Compound, Space group, Method, Remark, Result
ordered CaSnAs1.5P0.5 (021) surface, C2, r²SCAN+rVV10, perhaps lowered by a distortion, surface energy γ 0.7 J/m^2
Nb11W5 (211) surface, Pm-3m, DFT-r2SCAN, -, surface energy γ 2.9 J/m^2
Hf2TaSi2 (201) surface, P4/mbm, RPBE, "on (201), C next to Hf, Si and Ta, O to Hf and Ta", RPBE energy of CO fragments coadsorbed on neighboring sites -2.01 eV
Th4Si3S, I4/mmm, r²SCAN+rVV10, -, elongation of the equilibrium crystal shape 1.04; flatness of the equilibrium crystal habit 1; weighted surface energy of the Wulff shape 1.13 J/m^2; formation energy ΔEf for a 5 nm crystallite -0.822 eV per atom; ECS sphericity 0.82; proportion of the equilibrium crystal habit covered by {001} faces 28.6 %